DFT (PBE) predicts that a bismuth substitutional on germanium (Bi_Ge) (site 4 of 6) in Ge6Si in C2/m, No. 12 (1 in 36) has a theoretical energy of the lowest unoccupied state relative to the highest occupied state of 0.000 eV. DFT (r2SCAN) gives a neutral carbon interstitial defect (C_i) in HfTiSi4 in F222, No. 22 (36-atom cell, from the pure elements) (remark: doubtful: it includes the strain energy of another functional's geometry) a defect formation energy of 1.97 eV.